First-principles data

1. orthorhombic ZrMo3N2 (Amm2): DFT-HSE06 volume per atom 12.9 A^3/atom